Calculated properties

According to rev-vdW-DF2, MoCp adsorbed on Si-terminated hexagonal MoSi2(10-11) has a closest Mo(ads)–Si(surf) contact of 2.44 Å, a minimum Mo(ads)-Mo(surf) bond distance of 2.73 Å, a max. Mo-C bond length (adsorbate) of 2.37 Å and an intramolecular C–C bond length of the adsorbed species of 1.43 Å.